Calculated properties

1. zinc-blende GaAs (F-43m), P on Ga's site, charge +1, 1 unpaired electron: DFT-PBEsol (remark: from a small supercell, whose images affect the defect strongly) P-As bond length (3 nearest As atoms) 2.44 Å, stretching force constant between phosphorus and each of its 3 nearest arsenic atoms 3.5 eV/Å², distance between P and its 4th closest As neighbour 2.46 Å, P–As stretching force constant for the 4th nearest As atom 4.0 eV/Å²